Computed values

[RPBE//rev-vdW-DF2] O2Ta in I4_1/a, no. 88 (remark: not checked against measurements): harmonic ΔG of formation from Ta(s) + O2(g) at 200 °C and 1 bar O2 = -2.080 eV/atom, harmonic ΔG of formation from Ta(s) + O2(g) at 300 °C and 1 bar O2 = -2.018 eV/atom, harmonic ΔG of formation from Ta(s) + O2(g) at 400 °C and 1 bar O2 = -1.957 eV/atom
[rev-vdW-DF2] OV8 in P4_2/mnm, no. 136 (remark: not checked against measurements; open d shells are described poorly without a U): harmonic ΔG of formation from V(s) + O2(g) at 200 °C and 1 bar O2 = -0.440 eV/atom, harmonic ΔG of formation from V(s) + O2(g) at 300 °C and 1 bar O2 = -0.423 eV/atom, harmonic ΔG of formation from V(s) + O2(g) at 400 °C and 1 bar O2 = -0.407 eV/atom
[rev-vdW-DF2] Cl2O2W in Pmc2_1, no. 26 (remark: not checked against measurements; has imaginary modes): formation free energy at 200 °C, harmonic approximation, from elemental solid W plus O2 and Cl2 gases at 1 and 1 bar respectively = -1.401 eV/atom, formation free energy at 300 °C, harmonic approximation, from elemental solid W plus O2 and Cl2 gases at 1 and 1 bar respectively = -1.336 eV/atom, formation free energy at 400 °C, harmonic approximation, from elemental solid W plus O2 and Cl2 gases at 1 and 1 bar respectively = -1.272 eV/atom
[rev-vdW-DF2] V4Al23 in P63/mmc (remark: not checked against measurements): harmonic ΔG of formation at 200 °C = -0.150 eV/atom, harmonic ΔG of formation at 300 °C = -0.146 eV/atom, harmonic ΔG of formation at 400 °C = -0.142 eV/atom
[rev-vdW-DF2] C36 TaZn2 (remark: not checked against measurements): harmonic ΔG of formation at 200 °C = -0.045 eV/atom, harmonic ΔG of formation at 300 °C = -0.037 eV/atom, harmonic ΔG of formation at 400 °C = -0.028 eV/atom
[rev-vdW-DF2] BRh2 in Pnma, no. 62 (remark: not checked against measurements): harmonic ΔG of formation at 200 °C = -0.234 eV/atom, harmonic ΔG of formation at 300 °C = -0.240 eV/atom, harmonic ΔG of formation at 400 °C = -0.245 eV/atom
[optB88-vdW//rev-vdW-DF2] B16Co5 in Pmma, no. 51 (remark: not checked against measurements): harmonic ΔG of formation at 200 °C = -0.145 eV/atom, harmonic ΔG of formation at 300 °C = -0.146 eV/atom, harmonic ΔG of formation at 400 °C = -0.148 eV/atom
[r2SCAN+rVV10//rev-vdW-DF2] skutterudite IrP3 (remark: not checked against measurements): free energy of formation from the elements (solid Ir + black phosphorus) at 200 °C, harmonic approximation = -0.702 eV/atom, free energy of formation from the elements (solid Ir + black phosphorus) at 300 °C, harmonic approximation = -0.694 eV/atom, free energy of formation from the elements (solid Ir + black phosphorus) at 400 °C, harmonic approximation = -0.687 eV/atom
[optB88-vdW//rev-vdW-DF2] BMo in I4_1/amd, no. 141 (remark: not checked against measurements): harmonic ΔG of formation at 200 °C = -0.460 eV/atom, harmonic ΔG of formation at 300 °C = -0.460 eV/atom, harmonic ΔG of formation at 400 °C = -0.461 eV/atom
[optB88-vdW//rev-vdW-DF2] Ni3Si in Pm-3m, no. 221 (remark: not checked against measurements): harmonic ΔG of formation at 200 °C = -0.392 eV/atom, harmonic ΔG of formation at 300 °C = -0.394 eV/atom, harmonic ΔG of formation at 400 °C = -0.395 eV/atom
[RPBE//rev-vdW-DF2] Br2Ni in R-3m, no. 166 (remark: not checked against measurements; open d shells are described poorly without a U): harmonic ΔG of formation from Ni(s) + Br2(g) at 200 °C and 1 bar Br2 = -0.108 eV/atom, harmonic ΔG of formation from Ni(s) + Br2(g) at 300 °C and 1 bar Br2 = -0.056 eV/atom, harmonic ΔG of formation from Ni(s) + Br2(g) at 400 °C and 1 bar Br2 = -0.005 eV/atom
[optB88-vdW//rev-vdW-DF2] B3Ni4 in Pnma, no. 62 (remark: not checked against measurements): harmonic ΔG of formation at 200 °C = -0.253 eV/atom, harmonic ΔG of formation at 300 °C = -0.255 eV/atom, harmonic ΔG of formation at 400 °C = -0.258 eV/atom